rhombohedral CdMnSSe [No. 160] by AM05 (remark: not the ground state) -> ΔEf -0.39 eV atom⁻¹
orthorhombic HfWN [No. 65] by MACE-MPA-0 (machine-learned potential) -> ΔEf -0.74 eV atom⁻¹
SbAlPAs [P3m1] by SevenNet-0 (machine-learned potential) -> ΔEf -0.20 eV atom⁻¹
trigonal Zr₂SSe₂Te [No. 156] by PBE+D3(BJ) -> ΔEf -1.17 eV atom⁻¹
rhombohedral MgInAlO₄ [No. 160] by DFT (LDA) (remark: doubtful: it includes the strain energy of another functional's geometry) -> ΔEf -2.86 eV atom⁻¹
trigonal Sc₂CS [No. 156] by PET-OMat-S (machine-learned potential) -> ΔEf -0.90 eV atom⁻¹
orthorhombic ordered W₀.₂₅Mo₀.₇₅S₂ [No. 44] by SevenNet-0 (machine-learned potential) (remark: doubtful: it includes the strain energy of another functional's geometry) -> ΔEf -0.88 eV atom⁻¹
Bi7AsS4 [P3m1] by r2SCAN+rVV10 (remark: doubtful: it includes the strain energy of another functional's geometry) -> ΔEf -0.18 eV atom⁻¹